Calculated properties

Formula & Space group & Case & Method & Remark & Substitution energy [eV] \\
\hline
PbSnSSe & P2$_1$/m, monoclinic & Te$_{Se}$, 1 in 8 & r2SCAN+rVV10+SOC & doubtful: it includes the strain energy of another functional's geometry & 0.47 \\
La$_2$TiRh$_4$Si$_3$ & C222, orthorhombic & Pb$_{Si}$ (4-fold site), 1 in 9 & PBEsol & - & 1.66 \\
stannite Cu2CdSiTe4 & I-42m & Zn substituting for Cu, 1 in 8 & PET-OMAD-S (machine-learned potential) & - & -0.20 \\
Sc$_3$ZrSn$_2$N$_2$ & P3m1, trigonal & Nb$_{Zr}$, 1 in 4 & HSE06 & - & 1.06 \\
Mg3Cd4S6Se & Cm & Au substituting for Cd (site 1 of 4), 1 in 8 & r2SCAN+rVV10 & - & 2.52 \\
La$_3$Ru$_2$Sn$_7$ & P2/m, monoclinic & Pb$_{Sn}$ (site 3 of 4), 1 in 14 & rMS-RPBEl & doubtful: it includes the strain energy of another functional's geometry & 0.63 \\
MgCd$_5$Te$_6$ & P-4m2, tetragonal & I$_{Te}$ (site 1 of 3), 1 in 12 & HSE06 & - & 1.34 \\
Ga$_3$Al$_2$BAs$_6$ & P3m1, trigonal & Ge$_{Al}$ (site 1 of 2), 1 in 6 & PBEsol+D3 & doubtful: it includes the strain energy of another functional's geometry & 1.56 \\